Simulation summary

With harmonic transition-state theory on r2SCAN+rVV10//rev-vdW-DF2, we obtain for the reaction CoCp(CO)2* → CoCp(CO)* + CO* on Co/Si-terminated CoSi2(110) (remark: the same calculation in rev-vdW-DF2 missed its lab check on barriers; it probably has a faster way to split) a log10 of the forward rate constant in s⁻¹ (200 °C) of 7.8, a log10 of the forward rate constant in s⁻¹ (300 °C) of 8.7, a log10 of the forward rate constant in s⁻¹ (400 °C) of 9.4, a log10 of the backward rate constant in s⁻¹ (300 °C, per site at unit coverages) of -3.2 and a log10 of the reaction probability per collision from the gas (300 °C) of 0.0.
With harmonic transition-state theory on r2SCAN+rVV10//rev-vdW-DF2, we obtain for the Ir(100) surface step *Ir(acac)2 + *O → *Ir(CH3C(O)CHC(CH2)O)(acac) + *OH (acac: acetylacetonate) (remark: the same calculation in rev-vdW-DF2 missed its lab check on barriers; the barrier may be too low, as DFT didn't follow the whole path; the barrier may be far too high, as the path may not begin at the reactant's lowest pose) a log10 of the forward rate constant in s⁻¹ (200 °C, per site at unit coverages) of -1.7, a log10 of the forward rate constant in s⁻¹ (300 °C, per site at unit coverages) of 0.6, a log10 of the forward rate constant in s⁻¹ (400 °C, per site at unit coverages) of 2.2 and a log10 of the backward rate constant in s⁻¹ (300 °C, per site at unit coverages) of -6.6.
Calculations on the reaction MoF6* + Si* → MoF5* + SiF* on Si-terminated Mo3Si(110) precovered with 8.9 Si per nm² (1.35 nm² cell) with harmonic transition-state theory on RPBE//rev-vdW-DF2 (remark: the barrier may be far too high, as the path may not begin at the reactant's lowest pose; the barrier may be too low, as DFT didn't follow the whole path; DFT didn't follow the whole path; may be too fast, as any rise to the separated fragments isn't counted) yield a log10 of the forward rate constant in s⁻¹ (200 °C, per site at unit coverages) of -1.4, a log10 of the forward rate constant in s⁻¹ (300 °C, per site at unit coverages) of 1.2 and a log10 of the forward rate constant in s⁻¹ (400 °C, per site at unit coverages) of 2.9.
With harmonic transition-state theory on optB88-vdW//rev-vdW-DF2, we obtain for RhCl(PF3)2* → RhCl(PF3)* + PF3* on CO-precovered Rh(111) (7.6 CO/nm²) (simulation cell of 1.57 nm² in the surface plane) (remark: the same calculation in rev-vdW-DF2 missed its lab check on clean surfaces' barriers; the barrier may be too high, as the path starts above the reactants' lowest state; an earlier saddle may be higher; may be too fast, as any rise to the separated fragments isn't counted) a log10 of the forward rate constant in s⁻¹ (200 °C) of 7.1, a log10 of the forward rate constant in s⁻¹ (300 °C) of 8.0, a log10 of the forward rate constant in s⁻¹ (400 °C) of 8.7 and a log10 of the reaction probability per collision from the gas (300 °C, if the layer doesn't block it) of 0.0.
With harmonic transition-state theory on RPBE//rev-vdW-DF2, we obtain for the reaction Ru(cymene)(tmm)* + O* → Ru(CH2C(CH)CH2)(cymene)* + OH* on Ru(0001) precovered with 5.0 O per nm² (1.59 nm² cell, cymene: p-cymene, tmm: trimethylenemethane) (remark: may be too fast, as any rise to the separated fragments isn't counted) a log10 of the forward rate constant in s⁻¹ (200 °C, per site at unit coverages) of 13.0, a log10 of the forward rate constant in s⁻¹ (300 °C, per site at unit coverages) of 13.1 and a log10 of the forward rate constant in s⁻¹ (400 °C, per site at unit coverages) of 13.1.
With harmonic transition-state theory on optB88-vdW//rev-vdW-DF2, we obtain for the reaction Pt(CH3)(Cp)* → Pt(Cp)* + CH3* on Pt(111) (remark: the same calculation in rev-vdW-DF2 missed its lab check on barriers; an adsorbate's ring lies on the surface, and has nearly left its metal) a log10 of the forward rate constant in s⁻¹ (200 °C) of 6.4, a log10 of the forward rate constant in s⁻¹ (300 °C) of 7.5 and a log10 of the forward rate constant in s⁻¹ (400 °C) of 8.3.
Calculations on the reaction SiH3CH3* → CH3* + SiH3* on Si-terminated MnP-type RhSi(011) (axes b < a < c) precovered with 4.4 CH2CHCH2 per nm² (simulation cell of 1.58 nm² in the surface plane) with harmonic transition-state theory on RPBE//rev-vdW-DF2 (remark: the barrier may be too high, as the path starts above the reactants' lowest state; the layer rearranges into a higher form than its reference, and a lower one may exist; the reactant is unbound in this method, so this means little) yield a log10 of the forward rate constant in s⁻¹ (200 °C) of -51.4, a log10 of the forward rate constant in s⁻¹ (300 °C) of -40.5 and a log10 of the forward rate constant in s⁻¹ (400 °C) of -32.9.
With harmonic transition-state theory on optB88-vdW//rev-vdW-DF2, we obtain for CH4(ads) → CH3(ads) + H(ads) on NbSi2(10-12) (Si termination, Si precoverage 15.6 nm⁻²) (simulation cell of 1.53 nm² in the surface plane) (remark: the same calculation in rev-vdW-DF2 missed its lab check on clean surfaces' barriers; an adsorbed state may be short-lived; the layer has a lower arrangement that the search missed; the layer is metastable; may be too fast, as any rise to the separated fragments isn't counted) a log10 of the forward rate constant in s⁻¹ (200 °C) of -9.7, a log10 of the forward rate constant in s⁻¹ (300 °C) of -6.2 and a log10 of the forward rate constant in s⁻¹ (400 °C) of -3.8.